Calculated properties

Q: What does B2GP-PLYP-D3(BJ)//ωB97X-D3(BJ) give for gaseous S2 (name: disulfur)?
A: The adiabatic IE is 9.37 eV and the EA (adiabatic) is 1.57 eV.

Q: What does r²SCAN-D4//ωB97X-D3(BJ) give for gaseous AsHBr2 (name: dibromoarsine) (remark: not checked against measurements)?
A: The adiabatic IE is 9.50 eV, the EA (vertical) is 0.50 eV, the EA (adiabatic) is 2.03 eV and the vertical detachment energy of the anion is 3.68 eV.

Task: estimate the r²SCAN-D4//ωB97X-D3(BJ) result for gaseous MnF4 (name: manganese tetrafluoride) (remark: not checked against measurements).
Answer: adiabatic IE 11.35 eV, EA (vertical) 3.05 eV, EA (adiabatic) 4.39 eV and vertical detachment energy of the anion 5.50 eV

Task: estimate the r²SCAN-D4//ωB97X-D3(BJ) result for gaseous CuCl(OH) (name: chloro(hydroxo)copper) (remark: not checked against measurements; a ground state's spin is unsure).
Answer: adiabatic IE 10.38 eV

Q: What does B2GP-PLYP-D3(BJ)//ωB97X-D3(BJ) give for gaseous Ru(NH2)3 (name: triamidoruthenium) (remark: not checked against measurements; a ground state's spin is unsure)?
A: The adiabatic IE is 7.33 eV.

Q: What does B2GP-PLYP-D3(BJ)//ωB97X-D3(BJ) give for gaseous Ir(CO)(PF3) (name: carbonyl(trifluorophosphine)iridium) (remark: not checked against measurements; includes a large, rough spin-orbit shift)?
A: The adiabatic IE is 8.12 eV and the EA (vertical) is 1.58 eV.

Task: estimate the ωB97M-V//ωB97X-D3(BJ) result for gaseous NiCl2(PH3) (name: dichloro(phosphine)nickel) (remark: not checked against measurements).
Answer: adiabatic IE 9.27 eV, EA (vertical) 2.27 eV, EA (adiabatic) 2.54 eV and vertical detachment energy of the anion 2.83 eV

Q: What does ωB97M-V//ωB97X-D3(BJ) give for gaseous MoCl4(NEtMe) (name: tetrachloro(ethylmethylamido)molybdenum) (remark: not checked against measurements; the ion is at best metastable)?
A: The adiabatic IE is 8.50 eV.

Q: What does CCSD(T)//ωB97X-D3(BJ) give for gaseous IO (name: iodine monoxide)?
A: The adiabatic IE is 9.68 eV.

Q: What does PBE0-D3(BJ)//ωB97X-D3(BJ) give for gaseous FeOF2 (name: difluorooxoiron) (remark: not checked against measurements; a ground state's spin is unsure)?
A: The adiabatic IE is 11.56 eV.

Q: What does r²SCAN-D4//ωB97X-D3(BJ) give for gaseous C2Cl4 (name: tetrachloroethylene)?
A: The adiabatic IE is 8.80 eV.

Task: estimate the PBE0-D3(BJ)//ωB97X-D3(BJ) result for gaseous Mg(NMe2)(OH) (name: (dimethylamido)(hydroxo)magnesium) (remark: not checked against measurements; a structure keeps a stray imaginary mode).
Answer: adiabatic IE 7.22 eV